compound; symmetry; functional; hole mass (harmonic mean over directions) [m_e]; shear modulus (Hill average) [GPa]; Young's modulus (Hill average) [GPa]; highest zone-centre vibration of the computed cell [cm⁻¹]; Poisson's ratio (Hill average)
AuGaS2; Ibam; rev-vdW-DF2; 0.236; 16.43; 41.60; 375.7; 0.266